Calculated properties

formula; symmetry; method; remark; result; lab value
spinel cadmium chromite; -; revPBE+D3; -; highest zone-centre mode frequency (LO/TO splitting included) 662 cm^-1; -
Mn3O4; I41/amd; r2SCAN+U, harmonic; with Born charges and ε∞ in PBEsol+U; highest zone-centre mode frequency (LO/TO splitting included) 675 cm^-1; -
1T-ZrS2; P-3m1; PBE0; -; highest zone-centre mode frequency (LO/TO splitting included) 359 cm^-1; -
xenotime erbium phosphate; -; revPBE+D3; -; highest zone-centre mode frequency (LO/TO splitting included) 1158 cm^-1; -
211 MAX phase vanadium aluminum carbide; -; r2SCAN, harmonic; the same as without the splitting, since it is a metal in r²SCAN; highest zone-centre mode frequency (LO/TO splitting included) 699 cm^-1; -
orthorhombic palladium diselenide; -; optB88-vdW; the same as without the splitting, since it is a metal in optB88-vdW; highest zone-centre mode frequency (LO/TO splitting included) 243 cm^-1; -
Ta₄AlC₃ MAX phase; -; vdW-DF-cx; the same as without the splitting, since it is a metal in vdW-DF-cx; highest zone-centre mode frequency (LO/TO splitting included) 722 cm^-1; -
fluorite-type SrCl2; Fm-3m; r2SCAN+rVV10; -; "highest zone-centre mode frequency (LO/TO splitting included) 233 cm^-1; LO(Γ) frequency 233 cm^-1"; zone-centre LO phonon 223 cm⁻¹ (fluorite, single crystal, 300 K, infrared reflectivity)
tetragonal sodium thioantimonate; -; HSE06 hybrid DFT; -; highest zone-centre mode frequency (LO/TO splitting included) 412 cm^-1; -
silicon pyrophosphate; Pa3̄; DFT (PBE); -; highest zone-centre mode frequency (LO/TO splitting included) 1305 cm^-1; -
aluminum antimonide; -; r2SCAN meta-GGA; -; "highest zone-centre mode frequency (LO/TO splitting included) 334 cm^-1; LO(Γ) frequency 334 cm^-1"; zone-centre LO phonon 340 cm⁻¹ (zincblende)
Cs2AgBiBr6; Fm-3m; r2SCAN0; -; highest zone-centre mode frequency (LO/TO splitting included) 181 cm^-1; -
xenotime-type scandium phosphate; -; r2SCANh; -; highest zone-centre mode frequency (LO/TO splitting included) 1224 cm^-1; -
platinum diselenide; P3̄m1; HSEsol; -; highest zone-centre mode frequency (LO/TO splitting included) 245 cm^-1; -
413 MAX phase AlTi₄N₃; -; BEEF-vdW; the same as without the splitting, since it is a metal in BEEF-vdW; highest zone-centre mode frequency (LO/TO splitting included) 591 cm^-1; -
cubic BaZrO3; Pm-3m; HSE06 hybrid DFT; -; highest zone-centre mode frequency (LO/TO splitting included) 696 cm^-1; -
211 MAX phase Nb₂AlC; -; vdW-DF2; the same as without the splitting, since it is a metal in vdW-DF2; highest zone-centre mode frequency (LO/TO splitting included) 573 cm^-1; -
TbPO4; I41/amd; revPBE+D3; -; highest zone-centre mode frequency (LO/TO splitting included) 1149 cm^-1; -
TiS3; P21/m; B3LYP; it relaxed far from the starting structure; highest zone-centre mode frequency (LO/TO splitting included) 573 cm^-1; -
rock-salt EuTe; Fm-3m; DFT-LDA; the same as without the splitting, since it is a metal in LDA; highest zone-centre mode frequency (LO/TO splitting included) 131 cm^-1; EuTe (phase not stated): zone-centre LO phonon 145 cm⁻¹ (1.8 K, resonant Raman scattering)
beta-cesium sulfate; -; PBE0; -; highest zone-centre mode frequency (LO/TO splitting included) 1180 cm^-1; -
Be; P63/mmc; PET-MAD, harmonic, on a structure that the potential relaxed and DFT didn't; the same as without the splitting, since it has no polar mode; highest zone-centre mode frequency (LO/TO splitting included) 658 cm^-1; -
layered lithium cobalt oxide; -; RPBE; -; highest zone-centre mode frequency (LO/TO splitting included) 597 cm^-1; -
pyrochlore yttrium dititanate; Fd3̄m; DFT (PBEsol); -; highest zone-centre mode frequency (LO/TO splitting included) 772 cm^-1; -
chalcopyrite zinc germanium phosphide; -; r2SCAN meta-GGA; -; highest zone-centre mode frequency (LO/TO splitting included) 403 cm^-1; -
eskolaite (chromia); -; r2SCAN+D4; with HSE06's ε∞; highest zone-centre mode frequency (LO/TO splitting included) 755 cm^-1; -
BiCu3S3; P212121; revPBE; -; highest zone-centre mode frequency (LO/TO splitting included) 314 cm^-1; -
lithium metagermanate; Cmc2₁; r2SCAN meta-GGA; -; highest zone-centre mode frequency (LO/TO splitting included) 922 cm^-1; -
matlockite-type bismuth oxyiodide; -; B3LYP; it relaxed far from the starting structure; highest zone-centre mode frequency (LO/TO splitting included) 488 cm^-1; -
B2 thallium bromide; -; RPBE; -; "highest zone-centre mode frequency (LO/TO splitting included) 89.9 cm^-1; LO(Γ) frequency 89.9 cm^-1"; zone-centre LO phonon 101 cm⁻¹ (infrared reflectivity oscillator fit)
wakefieldite (yttrium orthovanadate); -; RPBE; -; highest zone-centre mode frequency (LO/TO splitting included) 908 cm^-1; -
AlB2-type magnesium diboride; P6/mmm; vdW-DF2; the same as without the splitting, since it is a metal in vdW-DF2; highest zone-centre mode frequency (LO/TO splitting included) 674 cm^-1; -